Calculated properties

formula, case, method, remark, C_Q(¹⁷O) [MHz]
a-InGaZnO4 cooled at a rate of 3 × 10¹² K/s, "O atom (bonded to 3 Ga; 3.68 Å from the defect) at interstitial H (charge +1; as a hydroxyl; nearest metals In at 2.5 Å, In at 2.7 Å, In at 2.7 Å, Zn at 2.7 Å and Ga at 2.7 Å)", LAK on r²SCAN geometries, such values missed their lab check; a learned potential made the glass, 5.90